Ge7 Ru2 Sr3 (Cmmm) by DFT (r2SCAN) → Fermi-level density of states 0.48 per eV per atom
ordered LaGe0.5Si0.5 (Cmc21) by DFT (r2SCAN) → average Bader charge of La 1.25 e, average Bader charge of Ge -1.28 e, average Bader charge of Si -1.22 e
CuPt-ordered InSb0.5As0.5 by r2SCAN+rVV10 (remark: metallic, and in good metals electrons carry most of the heat) → Pugh's ductility index (B/G) 2.11, vl 3.86 km s⁻¹, transverse sound velocity 2.08 km s⁻¹, average sound speed v_avg 2.32 km s⁻¹, θD 219 K, minimum lattice thermal conductivity 0.45 W m-1 K-1
Am1 Mo1 O6 (P21/c) by DFT (r2SCAN) → magnetic polarization J 0.13 T
Co10 Ge3 O16 (R-3m) by hybrid DFT (HSE06) → calculated minimum direct energy gap 3.27 eV
Cl6 Cs2 K3 Tl1 (C2/m) by r2SCAN shifted to the HSE06 gap with spin–orbit coupling → n (λ = 589 nm, E at 47° to c) 1.68, nb(589 nm) 1.68, index of refraction at 32° to the a-axis for a wavelength of 589 nm 1.69
Ba2 La1 Mo1 O6 (C2/m) by r2SCAN+U → effective mass of electrons at an angle of 2° to the normal of the (100) plane 0.77 m₀, electron effective mass me* at 2° from c 1.5 m₀, electron effective mass me* along the b direction 1.5 m₀
Al1 Au2 Y1 (R-3m) by DFT (r2SCAN) → volume-normalised absorption cross-section of a small spherical particle in water over 400–700 nm 28 μm²/μm³, volume-normalised absorption cross-section of a small spherical particle in water over 700–1350 nm 4.2 μm²/μm³